Simulation summary

* Pt (Fm-3m), interstitial P, most stable site, P next to 6 Pt, P taken from P2 gas: RPBE on rescaled r²SCAN geometries (remark: not checked against measurements; run without spin, though r2SCAN would give the crystal moments) heat of solution without zero-point correction -0.24 eV, solution energy E_sol with r²SCAN ZPE -0.18 eV
* hexagonal Re (rhenium) (P6₃/mmc), O interstitial defect (Oᵢ), most stable site, O next to 4 Re, O taken from O2 gas: RPBE on rescaled r²SCAN geometries (remark: the same calculation in r2SCAN missed its lab check on heats of solution) heat of solution without zero-point correction 0.58 eV, solution energy E_sol with r²SCAN ZPE 0.66 eV
* Si-rich a-SiN:H (13% H) containing one added Sn atom, charge +4, Fermi level at mid-gap, mean over cells' lowest sites: PBEsol on r²SCAN geometries (remark: not checked against measurements; the glass is a bond-switching model; charge or spin leaves the guest in some cells) solution energy relative to bulk Sn 6.44 eV, solution energy referenced to the isolated Sn atom 2.88 eV
* hexagonal Ta₂AlC (P6₃/mmc), Mo interstitial defect (Moᵢ): PBEsol on r²SCAN geometries (remark: not checked against measurements) solution energy of Mo relative to bulk Mo 2.79 eV